Task: estimate the DFT-r2SCAN result for chalcopyrite MgSnAs2.
Answer: density 4.40 g/cm³, energy above competing phases -40 meV/atom and cohesive energy 3.09 eV/atom

Q: What does DFT-r2SCAN give for orthorhombic Sc3Mn4Fe14In4Sn14 in Amm2?
A: The density is 7.96 g/cm³, the energy above competing phases is 21 meV/atom, the cohesive energy is 3.84 eV/atom and the states at Fermi level is 0.41 per eV per atom.

Q: What does r2SCAN+rVV10 give for c-BP?
A: The density is 2.98 g/cm³, the energy above competing phases is -305 meV/atom and the cohesive energy is 5.42 eV/atom.
Measurements on it find a density of 2.97 g/cm³ (cubic, theoretical density) and a cohesive energy of 5.04 eV per atom (heats of formation).

Task: estimate the DFT-PBEsol result for normal spinel MgAl2O4.
Answer: density 3.55 g/cm³ and energy above competing phases -40 meV/atom
When MgAl2O4 (Fd-3m) is measured, the density is 3.6 g/cm³ (spinel, 298 K).

Task: estimate the DFT-r2SCAN result for monoclinic La12NiBi6Se5 in C2/m.
Answer: density 7.18 g/cm³, energy above competing phases 45 meV/atom, cohesive energy 4.83 eV/atom and states at Fermi level 0.36 per eV per atom

Task: estimate the DFT-r2SCAN result for LiNbO3-type ZnGeO3 in R3c.
Answer: density 6.52 g/cm³, energy above competing phases 81 meV/atom and cohesive energy 4.47 eV/atom

Task: estimate the DFT-r2SCAN result for rhombohedral Sc8In23MoS48 in R3.
Answer: density 4.38 g/cm³, energy above competing phases 50 meV/atom and cohesive energy 4.02 eV/atom

Q: What does DFT-r2SCAN give for rhombohedral La2OsSe in R-3m?
A: The density is 8.14 g/cm³, the energy above competing phases is 235 meV/atom, the cohesive energy is 5.61 eV/atom and the states at Fermi level is 0.09 per eV per atom.

Task: estimate the DFT-r2SCAN result for tetragonal PtTi4O10 in I41/a.
Answer: density 5.22 g/cm³, energy above competing phases 75 meV/atom and cohesive energy 6.23 eV/atom

Q: What does r2SCAN+rVV10 give for monoclinic Rb3Lu2Sc7Te12 in C2/m?
A: The density is 5.66 g/cm³, the energy above competing phases is 18 meV/atom, the cohesive energy is 4.40 eV/atom and the states at Fermi level is 0.34 per eV per atom.

Task: estimate the r2SCAN+rVV10 result for Cd2In8SnSe3S13 in R3m.
Answer: density 4.98 g/cm³, energy above competing phases 10 meV/atom and cohesive energy 3.54 eV/atom

Task: estimate the DFT-r2SCAN result for orthorhombic MnCo5N2 in Cmmm.
Answer: density 7.77 g/cm³, cohesive energy 4.56 eV/atom and states at Fermi level 0.385 per eV per atom

Task: estimate the DFT-r2SCAN result for Mn2TiN3 in P4/mmm.
Answer: density 5.90 g/cm³, energy above competing phases 11 meV/atom, cohesive energy 5.28 eV/atom and states at Fermi level 0.32 per eV per atom

Task: estimate the r2SCAN+U result for triclinic Ba4Mn4(P2NO6)(P2O7)3 in P1.
Answer: density 4.17 g/cm³

Task: estimate the DFT-r2SCAN result for hexagonal MgPtTeO6 in P6322.
Answer: density 6.86 g/cm³, energy above competing phases 71 meV/atom and cohesive energy 4.30 eV/atom

Task: estimate the r2SCAN+rVV10 result for RbCl·H2O in Pmm2.
Answer: density 2.30 g/cm³, energy above competing phases 34 meV/atom and cohesive energy 3.45 eV/atom

Q: What does DFT-r2SCAN give for tetragonal BeAlVO4 in P4122?
A: The density is 4.17 g/cm³, the energy above competing phases is 83 meV/atom and the cohesive energy is 6.25 eV/atom.

Task: estimate the r2SCAN+rVV10 result for monoclinic AgGaTeS in Cc.
Answer: density 5.53 g/cm³, energy above competing phases 27 meV/atom and cohesive energy 3.38 eV/atom

Q: What does DFT-r2SCAN give for orthorhombic MgTa2O6 in Pbcn?
A: The density is 7.84 g/cm³, the energy above competing phases is -47 meV/atom and the cohesive energy is 6.99 eV/atom.

Q: What does r2SCAN+rVV10 give for GaBi in P-3m1?
A: The density is 7.83 g/cm³, the energy above competing phases is 156 meV/atom, the cohesive energy is 2.63 eV/atom and the states at Fermi level is 0.54 per eV per atom.

Q: What does DFT-r2SCAN give for Zr3Ta6C8 in P-31m (no spin)?
A: The density is 11.52 g/cm³, the cohesive energy is 8.25 eV/atom and the states at Fermi level is 0.174 per eV per atom.

Q: What does DFT-r2SCAN give for rhombohedral KNbO3 in R3m?
A: The density is 4.59 g/cm³, the energy above competing phases is -65 meV/atom and the cohesive energy is 5.94 eV/atom.
In the lab, KNbO3 (distorted perovskite, Amm2) shows a density of 4.62 g/cm³.

Task: estimate the DFT-r2SCAN result for NaReN2 in P-6m2.
Answer: density 9.41 g/cm³, energy above competing phases 13 meV/atom and cohesive energy 4.99 eV/atom

Task: estimate the r2SCAN+rVV10 result for trigonal S in P3221.
Answer: density 2.24 g/cm³, energy above competing phases 22 meV/atom and cohesive energy 3.03 eV/atom
When S (Fddd) is measured, the cohesive energy is 66.1 kcal/mol, or 2.87 eV per atom (0 K). When S (octahedral (orthorhombic), Fddd) is measured, the density is 2.07 g/cm³ (273 K).

Q: What does r2SCAN+rVV10 give for tetragonal ordered CaSe0.5S0.5 in P-4m2?
A: The density is 2.43 g/cm³ and the cohesive energy is 4.61 eV/atom.

Task: estimate the DFT-r2SCAN result for LuY2CuO6 in Cmme.
Answer: density 6.68 g/cm³, energy above competing phases 101 meV/atom and cohesive energy 6.34 eV/atom

Q: What does DFT-r2SCAN give for BaPd5 in Pnma?
A: The density is 9.00 g/cm³, the energy above competing phases is 82 meV/atom, the cohesive energy is 4.04 eV/atom and the states at Fermi level is 0.86 per eV per atom.
In experiments on BaPd5 (CaCu5 type, P6/mmm), the density is 9.66 g/cm³ (X-ray density, X-ray powder diffraction).

Task: estimate the DFT-r2SCAN result for orthorhombic NaCu2Ta4O12 in Pmmn.
Answer: density 8.13 g/cm³, energy above competing phases 34 meV/atom, cohesive energy 6.50 eV/atom and states at Fermi level 0.22 per eV per atom

Task: estimate the DFT-r2SCAN result for monoclinic Mo3Ni20B6 in C2/m.
Answer: density 8.82 g/cm³, energy above competing phases 77 meV/atom, cohesive energy 5.23 eV/atom and states at Fermi level 0.61 per eV per atom

Q: What does r2SCAN+rVV10 give for Cs2Li5Bi2 in P-3m1?
A: The density is 3.95 g/cm³, the energy above competing phases is 44 meV/atom, the cohesive energy is 2.15 eV/atom and the states at Fermi level is 0.16 per eV per atom.

Task: estimate the r2SCAN+rVV10 result for tetragonal TlInP2 in I-42d.
Answer: density 6.01 g/cm³, energy above competing phases 110 meV/atom and cohesive energy 3.11 eV/atom

Q: What does DFT-r2SCAN give for monoclinic Pd5Tl3 in C2/c?
A: The density is 12.91 g/cm³, the energy above competing phases is 12 meV/atom, the cohesive energy is 3.60 eV/atom and the states at Fermi level is 0.34 per eV per atom.